Simulation summary

Calculations on FrLiHgS$_{2}$ in No. 119 with PET-MAD-S 1.6+D3(BJ) (machine-learned potential) yield an elastic constant C$_{44}$ of 17.85 GPa, a Poisson's ratio (Voigt–Reuss–Hill average) of 0.221, a longitudinal sound velocity v$_{l}$ (polycrystalline) of 2.942 km/s, a S-wave velocity of the polycrystalline material of 1.760 km/s and an elastic Debye temperature θ$_{D}$ of 193.8 K. With DFT (r2SCAN), we obtain for Ag$_{2}$HgSnSe$_{3}$S in No. 8 a heat of formation of -0.30 eV per atom.